| crystal | symmetry | case | method | surface energy [J/m2] |
|---|---|---|---|---|
| orthorhombic ruthenium rhenium oxide (RuRe2O6) | Pbcn | (101) facet | r2SCAN | 1.75 |
| monoclinic Ge7 P16 Sn1 | Pm | (100) facet | r2SCAN | 0.04 |
| CO | Pnma | (010) surface | r2SCAN+rVV10 | 0.06 |
| monoclinic cobalt nickel aluminum silicide (Co3NiAlSi3) | P21 | (10-4) facet, without spin polarization | r2SCAN | 2.26 |
| tetragonal KIn3 intermetallic | I-4m2 | (100) facet | r2SCAN | 0.37 |
| Ba2AuAs | Fm-3m | (321) surface | r2SCAN | 0.54 |
| monoclinic lithium vanadium telluride (LiVTe2) | C2/m | (001) facet | r2SCAN | 0.39 |
| orthorhombic sodium nickel oxide (NaNi4O8) | Cmcm | (001) facet | r2SCAN | 0.32 |